Calculations on a B–H defect pair (B_In–Hᵢ) in InP (ground-state configuration in each charge state) with HSE yield a ΔV_rel (q = -1, E_F = E_V) of -25.4 Å^3, a relaxation volume for q = -1, E_F at the CBM of -39.6 Å^3, a sensitivity of the defect formation energy to biaxial tensile strain in the (001) plane, charge state -1, electron chemical potential at the VBM of 102 meV/%, a lowest slope of formation energy vs. tensile strain among defect orientations, uniaxial stress along [110], charge -1, Fermi level at the valence band maximum of 15 meV/% and a maximum strain derivative of the defect formation energy over orientations, uniaxial tension along [110], charge state -1, Fermi level at the VBM of 86 meV/%. With GGA-PBEsol, we obtain for wurtzite AlN containing 16.7 at.% gadolinium relative to total cations ((0001) epitaxial film, +2% biaxial strain, alloy modeled by one Al₄₀Gd₈N₄₈ SQS, polarization reversal of 48 formula units along the lowest path found without constraints) (remark: not checked against measurements) a ferroelectric switching barrier of 56.9 meV per formula unit. Calculations on H elimination from cyclo[CCHCHCHCHCH]* to give cyclo[CCCHCHCHCH]* + H* on the Si-terminated (112) face of tetragonal WSi₂ with harmonic transition-state theory on r2SCAN+rVV10//rev-vdW-DF2 (remark: the same calculation in rev-vdW-DF2 missed its lab check on barriers) yield a log10 of the forward rate constant in s⁻¹ at 200 °C of -3.5, a log10 of the forward rate constant in s⁻¹ at 300 °C of -0.7, a log10 of the forward rate constant in s⁻¹ at 400 °C of 1.2 and a lg(k_rev/s⁻¹) at 300 °C, site-normalised, unit coverages of -0.2. With ωB97M-V//ωB97X-D3(BJ), we obtain for the gas-phase dissociation SiO(OH)2⁻ → SiO(OH)⁻ + OH (remark: not checked against measurements) an energy change on dissociation at 0 K of 3.30 eV. With ωB97M-V//r2SCAN+rVV10, we obtain for acetylacetone (enol) adsorbed on fluorinated wurtzite ZnO(10-10), with 11.9 F per nm² (coverage 0.75 × 10¹⁴ cm⁻², molecular state) (remark: not checked against measurements; the surface is metastable, as it has a lower form; at best metastable, as a reacted form is lower in r2SCAN+rVV10; a bond of the surface opens) a ΔE_ads (negative means binding) of -1.31 eV. With LAK ΔSCF on r2SCAN geometries, we obtain for a Ga atom (with a share of the trapped electrons; neighbours O at 1.87, 1.88 and 1.92 Å; nearest metal Ga at 2.57 Å; 1.5 Å from the defect) at an O vacancy (charge 0; the missing O was bonded to 2 Ga and 2 Zn; nearest metals Ga at 1.5 Å, Ga at 1.6 Å, Zn at 2.5 Å, Zn at 3.3 Å and Zn at 3.6 Å) in InGaZnO₄ (amorphous, low density, 5.24 g/cm³) (remark: not checked against measurements; a learned potential made the glass) a Ga 2p core-level binding energy shift relative to the Ga average in the defect-free film of -0.51 eV. With HSE, we obtain for a Hf atom (bonded to 6 O at 2.05 to 2.10 Å; 2.3 Å from the defect's centre; 4.2 Å into the orthorhombic Hf0.5Zr0.5O2 from the interface) at an O vacancy (charge +2; 3.0 Å into the orthorhombic Hf0.5Zr0.5O2 from the interface) in a stack of o-Hf₀.₅Zr₀.₅O₂(100)/a-SiO₂ heterostructure (remark: one small model of the interface; the alloy is an ordered stand-in) an IAO partial charge on Hf in the ground state of 1.51 e. Calculations on As at the Al position (As_Al) in Al₃N₄Y [Cm] (ordered alloy, Wyckoff position 2a, coordinated by 4 N at an average distance of 1.96 Å, chemical potentials referenced to the elemental phases) with rev-vdW-DF2 with HSE06 band edges (remark: not checked against measurements) yield a formation energy (E_F = E_g/2) of 4.06 eV and a stable charge state q at midgap E_F of 0.00 e.